Compound & Symmetry & Case & Theory & Remark & Result \\
\hline
MnFePtNi$_{5}$ & P4/mmm & -0.5% biaxial strain in the (100) plane & DFT-PBEsol & - & density of states within about 0.2 eV of the Fermi energy 0.809 states/eV per atom; spin polarization P close to the Fermi level -27.88 %; maximum site-projected spin moment 3.163 μB; strain energy per atom 0.617 meV per atom; direction-averaged in-plane stress σ$_{ip}$ (positive for tension) -1.451 GPa \\
Cd$_{3}$BN$_{3}$ & P4/mmm & +2% uniaxial strain along [100] & rev-vdW-DF2 & - & density of states within about 0.2 eV of the Fermi energy 0.085 states/eV per atom \\
Mn$_{6}$SnGeC$_{2}$ & P4/mmm & - & DFT-r2SCAN & doubtful: the average over energy may be far from the value at the Fermi level itself, and can even change the other way & density of states within about 0.2 eV of the Fermi energy 0.788 states/eV per atom; spin polarization P close to the Fermi level -38.28 % \\
L12 LuPt$_{3}$ & Pm$\bar{3}$m & - & DFT (LDA) & - & density of states within about 0.2 eV of the Fermi energy 0.675 states/eV per atom; mean Fermi speed 3.955 10⁵ m/s \\
NbRu$_{2}$ & Fd$\bar{3}$m & - & rSCAN & - & density of states within about 0.2 eV of the Fermi energy 1.194 states/eV per atom \\
Au$_{4}$Pb$_{2}$P$_{3}$Sb & Cm & - & DFT-PBEsol & - & density of states within about 0.2 eV of the Fermi energy 0.349 states/eV per atom \\
BaTaO$_{3}$ & Pm$\bar{3}$m & - & BLYP & - & density of states within about 0.2 eV of the Fermi energy 0.265 states/eV per atom \\
TiPtSiGe & Pmn2$_{1}$ & +3% uniaxial strain along [100] & DFT-PBE & doubtful: the average over energy may be far from the value at the Fermi level itself, and can even change the other way & density of states within about 0.2 eV of the Fermi energy 0.397 states/eV per atom \\
Ni$_{3}$Sn$_{2}$Bi$_{2}$ & Cm & - & r²SCAN+rVV10 & - & density of states within about 0.2 eV of the Fermi energy 0.405 states/eV per atom \\
ZrNb$_{3}$Si$_{4}$ & Pmm2 & - & DFT (LDA) & - & density of states within about 0.2 eV of the Fermi energy 0.478 states/eV per atom \\
Cu4In3Sn & Pmm2 & -2% uniaxial strain along [100] & DFT-PBEsol & - & density of states within about 0.2 eV of the Fermi energy 0.297 states/eV per atom; strain energy per atom 1.370 meV per atom; uniaxial stress (tension positive) -1.142 GPa \\
PdHg2Zn & Pmm2 & -3% biaxial strain in the (001) plane & DFT-PBE & - & density of states within about 0.2 eV of the Fermi energy 0.338 states/eV per atom \\
Pb5C4Ge & P3m1 & at 3 GPa & r²SCAN+D3(BJ) & - & density of states within about 0.2 eV of the Fermi energy 0.216 states/eV per atom \\
Pt4GeSi3 & Pm & +1.6% uniaxial strain along [010], other dimensions held & DFT-PBEsol & - & density of states within about 0.2 eV of the Fermi energy 0.249 states/eV per atom \\
B2 TiRu & Pm$\bar{3}$m & -1.6% biaxial strain in the (001) plane & DFT-PBEsol & - & density of states within about 0.2 eV of the Fermi energy 0.258 states/eV per atom; mean Fermi speed 7.148 10⁵ m/s \\
NbTiN$_{2}$ & P4/mmm & -1% biaxial strain in the (100) plane & rev-vdW-DF2 & - & density of states within about 0.2 eV of the Fermi energy 0.455 states/eV per atom; mean Fermi speed 7.793 10⁵ m/s; strain energy per atom 3.883 meV per atom; direction-averaged in-plane stress σ$_{ip}$ (positive for tension) -5.973 GPa \\